Computed values

[ωB97M-V/C-PCM//B3LYP-D4] the aqueous cleavage of the Zr-O bond of Zr(OH)F2-OZr(OH)3 (a cluster model of ZrO2) by HF, 3 further explicit waters, etchant at 1 mol/L, a path on which the metal first binds the new group (remark: this method missed its lab check; includes the metal's uptake of water; the metal may hold too few waters; forms with a further bridge, which can be much lower, were left out): Gibbs energy of the product complex relative to the separated reactants (25 °C) = -151.4 kJ/mol
[ωB97M-V/SMD//B3LYP-D4] Si(CH₃)(OH)₂-NHSiH₃ + NH₄⁺/F⁻ (aqueous Si–N cleavage, SiCN cluster model), microsolvated by 3 additional H2O, c(preassociated etchant) = 1 mol/L, associative path (remark: this method missed its lab check): Gibbs energy of the product complex relative to the separated reactants (25 °C) = -6.3 kJ/mol
[PBE0-D3(BJ)/SMD//B3LYP-D4] the aqueous cleavage of the Si-N bond of Si(CH3)2(NH2)-NHSiH3 (a cluster model of SiCN) by H2PO4⁻, 3 further explicit waters, etchant at 1 mol/L, associative path (remark: this method missed its lab check): Gibbs energy of the product complex relative to the separated reactants (25 °C) = -20.9 kJ/mol
[PBE0-D3(BJ)/SMD//B3LYP-D4] the aqueous cleavage of the Si-N bond of Si(OH)3-NH2 (a cluster model of silicon nitride) by HF2⁻, no further explicit waters, etchant at 1 mol/L, associative path (remark: this method missed its lab check; with so few waters the separated reactants lie too high, so the etchant seems too reactive): Gibbs energy of the product complex relative to the separated reactants (25 °C) = -37.5 kJ/mol
[LC-ωPBE-D3(BJ)/SMD//B3LYP-D4] breaking of the silicon-silicon bond in Si(OH)₃-SiH₂F (a molecular model of silicon) by HF under aqueous conditions, associative pathway, 3 additional explicit waters, etchant concentration 1 mol/L (remark: this method missed its lab check): Gibbs energy of the product complex relative to the separated reactants (25 °C) = -110.6 kJ/mol
[ωB97M-V/C-PCM//B3LYP-D4] B-O hydrolysis step in the dissolution of borosilicate glass by liquid water (cluster model B(OH)₂-OSi(OH)₃), model with 2 extra explicit waters, reacting associatively in pure water (remark: this method missed its lab check): Gibbs energy of the product complex relative to the separated reactants (25 °C) = 9.5 kJ/mol
[PBE0-D3(BJ)/SMD//B3LYP-D4] aqueous cleavage of the Si-O bond of Si(CH3)2-O in the ring Si(CH3)2O(SiH2O) (a cluster model of a low-k organosilicate) by water (helped by H3PO4), associative pathway, 3 additional explicit waters, etchant concentration 1 mol/L (remark: this method missed its lab check; a structure keeps a stray imaginary mode): Gibbs energy of the product complex relative to the separated reactants (25 °C) = -81.6 kJ/mol
[ωB97M-V/C-PCM//B3LYP-D4] aqueous-phase scission of the silicon–oxygen bond in Si(OH)₂F-OSi(OH)₃ (a molecular model for SiO₂) by H₃PO₄, associative pathway, 4 additional explicit waters, etchant concentration 1 mol/L (remark: this method missed its lab check): Gibbs energy of the product complex relative to the separated reactants (25 °C) = 43.6 kJ/mol
[r2SCAN-D4/SMD//B3LYP-D4] the aqueous cleavage of the Si-Ge bond of Si(GeH3)(OH)2-GeH3 (a cluster model of SiGe) by F⁻, 4 further explicit waters, etchant at 1 mol/L, associative path (remark: this method missed its lab check): Gibbs energy of the product complex relative to the separated reactants (25 °C) = -75.0 kJ/mol
[ωB97M-V/SMD//B3LYP-D4] aqueous Si-N bond-breaking etch reaction between two HF molecules and the Si(NH₂)₂(OH)-N(SiH₃)₂ cluster model of SiN_x, microsolvated by 3 additional H2O, c(preassociated etchant) = 1 mol/L, associative path (remark: this method missed its lab check): Gibbs energy of the product complex relative to the separated reactants (25 °C) = -135.7 kJ/mol
[r2SCAN-D4/SMD//B3LYP-D4] aqueous Zr(OH)F₂-OZr(OH)₃ + F⁻ reaction (Zr–O cleavage, ZrO₂ cluster model), 3 additional explicit waters, etchant concentration 1 mol/L, via initial coordination of the entering group to the metal (remark: this method missed its lab check; includes the metal's uptake of water; the metal may hold too few waters; forms with a further bridge, which can be much lower, were left out): Gibbs energy of the product complex relative to the separated reactants (25 °C) = -86.5 kJ/mol
[PBE0-D3(BJ)/SMD//B3LYP-D4] the aqueous cleavage of the Si-N bond of Si(NHSiH3)2(NH2)-NHSiH3 (a cluster model of silicon nitride) by H2PO4⁻, 3 further explicit waters, etchant at 1 mol/L, associative path (remark: this method missed its lab check): Gibbs energy of the product complex relative to the separated reactants (25 °C) = -24.2 kJ/mol
[ωB97M-V/C-PCM//B3LYP-D4] aqueous-phase scission of the hafnium–oxygen bond in Hf(OH)₃-OHf(OH)₃ (a molecular model for HfO₂) by HF, 1 further explicit water, [etchant] = 1 M, path with the metal binding the incoming group first (remark: this method missed its lab check; includes the metal's uptake of water; the metal may hold too few waters; forms with a further bridge, which can be much lower, were left out): Gibbs energy of the product complex relative to the separated reactants (25 °C) = -39.5 kJ/mol
[ωB97M-V/SMD//B3LYP-D4] reaction in water in which HF, acting with H₃PO₄, cleaves the Si–O bond of a Si(OSiH₃)(OH)₂-OH cluster used to model SiO₂, microsolvated by 3 additional H2O, c(preassociated etchant) = 1 mol/L, associative path (remark: this method missed its lab check): Gibbs energy of the product complex relative to the separated reactants (25 °C) = 6.4 kJ/mol
[DLPNO-CCSD(T)/CBS//B3LYP-D4 plus ωB97M-V/SMD solvation] H2O-mediated scission of the Si-N bond in SiF₂-NH of the SiF₂NH(SiH₂NH) ring (Si3N4 cluster model) in aqueous solution, model with 3 extra explicit waters, reacting associatively in pure water (remark: this method missed its lab check): Gibbs energy of the product complex relative to the separated reactants (25 °C) = -112.9 kJ/mol
[r2SCAN-D4/SMD//B3LYP-D4] the aqueous cleavage of the Si-Ge bond of SiH2(GeH3)-GeH3 (a cluster model of SiGe) by F⁻, 4 further explicit waters, etchant at 1 mol/L, associative path (remark: this method missed its lab check): Gibbs energy of the product complex relative to the separated reactants (25 °C) = -6.9 kJ/mol